First-principles data

Within LAK on r2SCAN geometries, an O atom (bonded to 1 In, 1 Ga and 2 Zn; 2.87 Å from the defect) at an O vacancy (charge +2; the missing O was bonded to 1 In, 1 Ga and 2 Zn; nearest metals Zn at 2.2 Å, Zn at 2.4 Å, In at 2.4 Å, Ga at 3.0 Å and In at 3.6 Å) in a-InGaZnO4 (remark: such values missed their lab check; a learned potential made the glass; includes a lasting rearrangement of the glass) is found to have a quadrupole coupling C_Q of ¹⁷O of 2.45 MHz.